DFT results

| Crystal | Method | Remark | Adatom hop rate per path along the easy diffusion direction at 25 °C [s⁻¹] | Adatom hop rate per path along the easy diffusion direction at 100 °C [s⁻¹] | Adatom hop rate per path along the easy diffusion direction at 250 °C [s⁻¹] | Adatom hop rate per path along the easy diffusion direction at 400 °C [s⁻¹] |
|---|---|---|---|---|---|---|
| a single Rh adatom on bare TiN(111), ending in Ti | transition-state theory on RPBE with rev-vdW-DF2's prefactor | the same calculation in r2SCAN+rVV10 missed its lab check on barriers; the program warned about an electronic state; the slab's magnetism may be an artefact | 7.2e+08 | 3.4e+09 | 2e+10 | 5.5e+10 |
| single Ir atom adsorbed on Rh(100) | transition-state theory on PBEsol with r2SCAN+rVV10's prefactor | the same calculation in r2SCAN+rVV10 missed its lab check on barriers; functionals disagree on its spin | 2.2e-09 | 3.7e-05 | 2.4 | 1100 |
| single Al atom adsorbed on Cu(111) | transition-state theory on r2SCAN+rVV10 | this method missed its lab check on barriers; only a scale, as the barrier is under 3 kT | 3.8e+11 | 5.6e+11 | 8.7e+11 | 1.1e+12 |
| a single Cu adatom on Ta(110) with Mo in a quarter of its top layer | transition-state theory on RPBE with r2SCAN+rVV10's prefactor | not checked against measurements; the added element's arrangement is assumed | 1.4e+06 | 2.3e+07 | 5.6e+08 | 3.2e+09 |
| lone Ru adatom on the Ir-alloyed Mo(110) surface, with Ir in 25% of top-layer sites | transition-state theory on r2SCAN+rVV10 | not checked against measurements; the added element's arrangement is assumed | 0.0028 | 2.8 | 7200 | 560000 |
| lone Ru adatom on the Ir-alloyed Co(0001) surface, with Ir in 25% of top-layer sites | transition-state theory on r2SCAN+rVV10 with RPBE's prefactor | not checked against measurements; the added element's arrangement is assumed | 250000 | 6e+06 | 2.2e+08 | 1.6e+09 |
| a single Ir adatom on W(211) | transition-state theory on r2SCAN+rVV10 with PBEsol's prefactor | this method missed its lab check on barriers; the program warned about an electronic state; the slab's magnetism may be an artefact | 1.4 | 370 | 210000 | 7.2e+06 |
| a single Ru adatom on Ru(0001), with a full layer of H in fcc hollows | transition-state theory on RPBE with r2SCAN+rVV10's prefactor | the same calculation in r2SCAN+rVV10 missed its lab check on barriers; the adatom is metastable, as it's lower once it enters or rearranges the surface; it has partly or wholly broken a bond of the surface; functionals disagree on its spin | 500000 | 1e+07 | 3.3e+08 | 2.3e+09 |